Simulation summary

Pb₃SrNb₂O₉ (P3̄m1); DFT (r2SCAN); formation energy per atom: -2.29 eV per atom
HfTi₂Mo (Immm); MS0; formation energy per atom: -0.06 eV per atom
HfTi₃N₄ (Pm3̄m); SOGGA; formation energy per atom: -1.93 eV per atom
PtSe₂O₈ (C2/m); rVV10 (remark: doubtful: it relaxed to a cell whose proportions differ from the given one's by over 8%); formation energy per atom: -0.47 eV per atom